At the r²SCAN level, Ti4CuN2 (Cmcm, No. 63) shows an elastic constant (C44) of 97.0 GPa, an elastic constant (C55) of 140 GPa and an elastic constant (C66) of 149 GPa.